DFT results

Cr5S8 (C2/m)
functional: r2SCAN+rVV10
remark: the magnetic order is undecided
net spin moment: 0.62 μB/atom

Mg3O6W (P21/c)
functional: r2SCAN
net spin moment: 0.00 μB/atom